## cubic CoSi in P2₁3, unsupported (111) film with a thickness of 1.77 nm, made, 28 atomic planes, top and bottom surfaces differ, upper one terminated by Co and cut 0.71 Å above the nearest underlying Si plane
PBEsol on rescaled r²SCAN geometries results
remark: functionals differ widely on its moments
maximum atomic magnetic moment: 0.34 μ_B
lowest site magnetic moment (largest moment taken as positive): -0.05 μ_B
net magnetic moment per 56-atom cell (sum of atomic moments): 2.82 μ_B

## cubic Ni in Fm3̄m, unsupported (111) film with a thickness of 2.2 nm, made, number of atomic layers N = 11
RPBE on rescaled PBEsol geometries results
maximum atomic magnetic moment: 0.71 μ_B
lowest site magnetic moment (largest moment taken as positive): 0.66 μ_B
net magnetic moment per 11-atom cell (sum of atomic moments): 7.47 μ_B

## hexagonal Co in P6₃/mmc, unsupported (101̄0) film with a thickness of 1.7 nm, made, atomic layers: 16, termination: Co (both surfaces), as-cut outer layer spacing: 0.71 Å
GGA-PBEsol results
maximum atomic magnetic moment: 1.76 μ_B
lowest site magnetic moment (largest moment taken as positive): 1.56 μ_B
net magnetic moment per 16-atom cell (sum of atomic moments): 25.72 μ_B